First-principles data

Crystal	Space group	System	Functional	Remark	Result
Au4Ni	I4/mmm	-	BEEF-vdW	doubtful: it includes the strain energy of another functional's geometry	formation energy from the elements 0.1 eV per atom
V2CoNiSi2	P-6m2	1 + 1 superlattice	PET-OMat-S (machine-learned potential)	-	bulk modulus B 201 GPa
PtNiLa2Ge4	Amm2, No. 38	1 + 1 superlattice	r2SCAN meta-GGA	-	mean atomic volume 20 A^3/atom
Sn4Ga2ZrHf	Cmmm, No. 65	1 + 1 superlattice	DFT (PBEsol)	-	mean atomic volume 21 A^3/atom